Simulation summary

When the (001) surface of ZrCo4Ge6 (I-42m) (8.5 Å film) is calculated with DFT-HSE06 (remark: doubtful: it includes the strain energy of another functional's geometry), the surface energy is 1.45 J/m2. We ran DFT-r2SCAN on the (0001) face of hexagonal MgAg3 (P63/mmc) (4.7 Å film) and found that its surface energy is 0.86 J/m2. When the (010) face of orthorhombic TiMoAl2 (Imm2) (12.6 Å film) is calculated with vdW-DF3-opt2 (remark: doubtful: it includes the strain energy of another functional's geometry), the surface energy is 2.04 J/m2. When the (110) face of orthorhombic Rb2TeSe2 (Cmc21) (6.3 Å film) is calculated with MACE-MPA-0+D3(BJ) (machine-learned potential), the surface energy is 0.32 J/m2. We ran DFT-HSE06 on the (010) surface of Ga2Ge2O7 (C2/m) (8.5 Å film) and found that its surface energy is 0.82 J/m2. When the (110) face of rock-salt PbTe (Fm-3m) (11.4 Å film) is calculated with r2SCAN+rVV10 (remark: doubtful: it includes the strain energy of another functional's geometry), the surface energy is 0.53 J/m2. We ran DFT-r2SCAN on the (100) face of tetragonal LaFeIrSi2 (I-4m2) (10.2 Å film) (remark: doubtful) and found that its surface energy is 1.63 J/m2. We ran SevenNet-l3i5 (machine-learned potential) on the (001) surface of NbPt8 (I4/mmm) (3.9 Å film) and found that its surface energy is 1.77 J/m2. We ran DFT-HSE06 on the (100) face of orthorhombic Sr2Cu2Zn (Immm) (8.5 Å film) (remark: doubtful: it includes the strain energy of another functional's geometry) and found that its surface energy is 0.68 J/m2. When the (100) face of tetragonal Nb4N5 (I4/m) (13.7 Å film) is calculated with DFT-r2SCAN, the surface energy is 1.99 J/m2. When the (0001) face of hexagonal Mn (P63/mmc) (15.9 Å film) is calculated with DFT (LDA), the surface energy is 3.18 J/m2. When the (100) face of tetragonal HfZrAg (P4/nmm) (7.7 Å film) is calculated with r2SCAN+rVV10+SOC (remark: doubtful: it includes the strain energy of another functional's geometry), the surface energy is 1.99 J/m2.